Computed values

[r2SCAN+rVV10] SrLiBrCl₂ [No. 11]: quadrupole coupling size (Sr) = 11.8 MHz, highest NQR line (Sr) = 1.95 MHz, field gradient Vzz (Br) = -1.43 ×10²¹ V/m², field gradient's asymmetry (Br) = 0.83, quadrupole coupling size (Br) = 10.7 MHz, highest NQR line (Br) = 5.93 MHz